Computed values

* amorphous InGaZnO4 of low density (4.75 g/cm³), H atom (neighbours Ga at 1.59 Å (which has 3 O); nearest O at 2.63 and 2.70 Å) at an O vacancy holding one H (charge -1; as H on metal; the missing O was bonded to 1 In and 2 Ga; nearest metals Ga at 1.6 Å, Ga at 1.8 Å, In at 2.3 Å, Zn at 3.2 Å and Zn at 3.2 Å): r2SCAN meta-GGA (remark: such values missed their lab check, which had only other elements; a learned potential made the glass; metals trap two of the electrons, and in HSE06 such forms are almost never as stable as charge +1) quadrupolar coupling C_Q(²H) 0.063 MHz, EFG asymmetry parameter η 0.18